Computed values

| formula | system | method | remark | formation energy at the most stable site in charge state 0 [eV] |
|---|---|---|---|---|
| V_O defect in amorphous InGaZnO4 with a low density of 5.24 g/cm³ | 168-atom sample no. 8, Fermi level at the conduction band minimum, against ½O2 | DFT-HSE06 | a learned potential made the glass; not checked against measurements; corrected for the glass's own relaxation | 2.58 |